DFT results

Crystal, Symmetry, System, Method, Remark, Result
post-reactive complex for SiCl3(CH2CH2CH3) + Si(NH2)(OSiH3)3 → SiCl2(NH2)(CH2CH2CH3) + SiCl(OSiH3)3 (gas phase), -, singlet; second reactant: a molecular model of an amino group on oxide; surface modeled: silicon oxynitride, ωB97X-D3(BJ), -, Si-Cl distance (bond that the reaction breaks) 5.14 Å; Si-Cl Mayer bond order (bond that the reaction breaks) 0.00; Si-N distance (bond that the reaction breaks) 3.86 Å; Si-N Mayer bond order (bond that the reaction breaks) 0.00; Si-N distance (bond that the reaction forms) 1.70 Å; Si-N Mayer bond order (bond that the reaction forms) 1.27
interstitially incorporated Na in amorphous Zn2SiO4, -, "+1 charge state, average over supercells", r²SCAN, a learned potential made the glass, Bader charge of Na (at the transition state of migration) 0.86 e; net spin moment (at the transition state of migration) 0 μB; distance from Na to its nearest atom (at the transition state of migration) 2.10 Å; strain energy of the glass (at the transition state of migration) 1.11 eV
gas-phase reaction PtI2 → PtI + I, -, -, ωB97M(2)//PBE0-D3(BJ), not checked against measurements; spin-orbit coupling is treated only roughly; the program warned about an electronic state, reaction enthalpy at 298 K 237.0 kJ/mol
NiSi, Pnma, "migration of the H interstitial, direction of most rapid transport [010], excluding tunnelling effects", RPBE + harmonic transition-state theory on rescaled r²SCAN geometries and vibrations, not checked against measurements, log10 of the diffusivity in m²/s (100 °C) -10.4; log10 of the diffusivity in m²/s (400 °C) -8.4; log10 of the diffusivity in m²/s (800 °C) -7.5; activation energy of diffusion (Arrhenius slope at 400 °C) 0.33 eV; log10 of the diffusion prefactor D0 in m²/s (400 °C) -6.0
decomposition step of surface-bound cyclic C(CH2CH3)CH2CH2CH2CHCH to cyclic C(CH2CH3)CH2CH2CHCHCH plus adsorbed H on Mo(110), -, -, harmonic transition-state theory on RPBE//rev-vdW-DF2, -, "log10 of the forward rate constant in s⁻¹ (200 °C) 11.4; log10 of the forward rate constant in s⁻¹ (300 °C) 11.8; log10 of the forward rate constant in s⁻¹ (400 °C) 12.1; log10 of the backward rate constant in s⁻¹ (300 °C, per site at unit coverages) 6.3"
free pair of neutral aluminum and scandium atoms, -, energetically most favorable electronic state identified, scalar-relativistic r²SCAN, -, highest occupied orbital energy (1 Å apart) -2.84 eV; highest occupied orbital energy (1.1 Å apart) -2.71 eV; highest occupied orbital energy (1.2 Å apart) -3.21 eV; highest occupied orbital energy (1.3 Å apart) -3.32 eV; highest occupied orbital energy (1.4 Å apart) -3.36 eV; highest occupied orbital energy (1.5 Å apart) -3.32 eV
aqueous [VCl6]⁻ ion, -, "singlet state, octahedral geometry", B3LYP-D4/C-PCM with no outer waters, -, highest harmonic wavenumber 340 cm-1
the reaction Mo(N(CH3)2)3(NH)* → Mo(N(CH3)2)3N* + H* on Mo/N-terminated β-Mo2N(001), -, -, harmonic transition-state theory on optB88-vdW//rev-vdW-DF2, the same calculation in rev-vdW-DF2 missed its lab check on barriers, "log10 of the forward rate constant in s⁻¹ (200 °C) 4.5; log10 of the forward rate constant in s⁻¹ (300 °C) 6.1; log10 of the forward rate constant in s⁻¹ (400 °C) 7.2; log10 of the backward rate constant in s⁻¹ (300 °C, per site at unit coverages) 3.1"
gaseous SiH3(dmae)⁺, -, "doublet, rearranged, cation of: (2-dimethylaminoethoxy)silane", ωB97X-D3(BJ), -, shortest Si-H distance 1.484 Å; Si-O distance 1.686 Å; Si-N distance 4.305 Å
"Rh/Rh(111), single adatom at a B-type step with alternating Rh and Ru edge atoms", -, -, transition-state theory on RPBE with PBEsol's prefactor, "the same calculation in r2SCAN+rVV10 missed its lab check on barriers; the added element's arrangement is assumed; the prefactor is assumed, and may be tenfold off", rate per path of descending the step by exchange (25 °C) 320000 s⁻¹; rate per path of descending the step by exchange (100 °C) 7.8e+06 s⁻¹; rate per path of descending the step by exchange (250 °C) 2.9e+08 s⁻¹; rate per path of descending the step by exchange (400 °C) 2.2e+09 s⁻¹
electron-induced ion-pair dissociation of gaseous Mo(CO)3(PH3) into PH3⁺ and Mo(CO)3⁻, -, -, ωB97M-V//ωB97X-D3(BJ), not checked against measurements, thermochemical threshold energy at 0 K 9.98 eV
Ta(NMe2)5 adsorbed on amorphous Al2O3 with 7.2 OH per nm², -, associative (non-dissociative) adsorption at 0.45 nm⁻², RPBE-D3//r²SCAN+rVV10, "not checked against measurements; partly dissociated, with a bond stretched by over 18%; one small patch, and a learned potential made the glass; the surface is metastable, as it has a lower form; at best metastable, as a reacted form is lower in r2SCAN+rVV10; a bond of the surface opens", adsorption energy (negative if bound) -1.40 eV
ZnTe, F-43m, "perfect screw dislocation, Burgers vector 1/2⟨110⟩, line along ⟨110⟩, lowest core structure found, dipole array with cores 21 Å apart", HSE06 on r²SCAN geometries, not checked against measurements, line energy (core and elastic parts) 0.500 eV/Å
gas-phase reaction Fe(cod)(CO)3 → Fe(cod)(CO)2 + CO, -, "cod: 1,5-cyclooctadiene", r²SCAN-D4//PBE0-D3(BJ), this method missed its lab check, bond dissociation enthalpy at 298 K 166.2 kJ/mol
gas-phase reaction Hf(CH3O)3Cp + Si(OH)(NH2)3 → Hf(OSi(NH2)3)(CH3O)3 + CpH, -, second reactant: a molecular model of a silanol on nitride; surface modeled: silicon nitride, transition-state theory with Eckart tunneling on ωB97M-V//ωB97X-D3(BJ), "not checked against measurements; another of the model's groups binds in the highest saddle, which may lie too low", "log10 of the rate constant in cm³ molecule⁻¹ s⁻¹ (100 °C, high-pressure limit) -18.8; log10 of the rate constant in cm³ molecule⁻¹ s⁻¹ (200 °C, high-pressure limit) -18.5; log10 of the rate constant in cm³ molecule⁻¹ s⁻¹ (300 °C, high-pressure limit) -18.3; log10 of the rate constant in cm³ molecule⁻¹ s⁻¹ (400 °C, high-pressure limit) -18.1"
"Zr-doped SnO2 (P42/mnm, 6.25% of Sn sites substituted, 1.7×10²¹ cm⁻³)", -, "periodic dopants in the neutral charge state, lattice vectors of the r2SCAN-relaxed undoped host, spin-orbit effects omitted", LAK on r²SCAN geometries, not checked against measurements, shift of the valence band edge on doping (aligned at the host's cores) -0.004 eV; spectral weight kept by the valence band edge 100 %; share of the valence band edge on Zr 0.0 %; shift of the conduction band edge on doping (aligned at the host's cores) 0.268 eV; spectral weight kept by the conduction band edge 91 %; share of the conduction band edge on Zr 0.8 %
otherwise bare (001) surface of tetragonal β-Mo2N-type W2N with adsorbed HfCl4, -, associative (non-dissociative) adsorption at 0.68 nm⁻², rev-vdW-DF2, "the surface is metastable, as it has a lower form", shortest bond from adsorbate Hf to surface W 2.92 Å
clean Si(001)-(2×1) with a top layer of Ge, -, "reaction N (adatom) + Ge (top layer) → N (top layer) + Ge (adatom) (an adatom's exchange into the top layer), cell cross-section 2.36 nm² parallel to the surface", transition-state theory on r²SCAN+rVV10, not checked against measurements, log10 of the rate constant of crossing the barrier in s⁻¹ (400 °C) 10.0; log10 of the rate constant of crossing the barrier in s⁻¹ (600 °C) 10.5; log10 of the rate constant of crossing the barrier in s⁻¹ (800 °C) 10.9; log10 of the rate constant of crossing the barrier in s⁻¹ (1000 °C) 11.1
ZrC, Fm-3m, coherent twin boundary through the cations on (111), PBEsol on r²SCAN geometries, not checked against measurements, fault energy 701 mJ/m²
cyclo[C(CH)CCCHCH] on the Si termination of PtSi(011) (axis setting b < a < c), -, -, rev-vdW-DF2, -, net Bader charge on the adsorbate -1.49 e; work function change on adsorption (one adsorbate per 1.58 nm²) -0.38 eV; highest harmonic wavenumber of the adsorbate 3130 cm-1
gaseous Hf(OMe)4(NCMe)⁺, -, "doublet, cation of: (acetonitrile)tetramethoxohafnium", ωB97X-D3(BJ), -, zero-point energy 5.765 eV
"strontium-doped ZrO2 in the polar Pca2_1 phase, Sr on 6.25% of cation sites with compensating V_O on 3.12% of O sites", -, "(001) layer strained biaxially by 0%, random alloy modelled by a single Zr30Sr2O62 SQS, no domain walls, long axis as 1 and polarization direction as 3, fluorite taken as the nonpolar reference", r²SCAN, not checked against measurements, elastic constant C44 80 GPa; elastic constant C55 67 GPa; elastic constant C66 93 GPa
rock-salt-structured MgO with Mg-site Be substitution (6 in 16 f.u.), -, "single SQS, zero stress, space group P1", DD-PBE0 on r²SCAN+rVV10 geometries, not checked against measurements; the rock-salt cell is probably only metastable; the rock-salt cell is far from its ideal form, calculated band gap 7.5 eV
NH2(ads) on bare monoclinic-phase ZrO2(-111), -, associative (non-dissociative) adsorption at 0.75 nm⁻², r²SCAN+rVV10, not checked against measurements, adsorption energy (negative if bound) -1.25 eV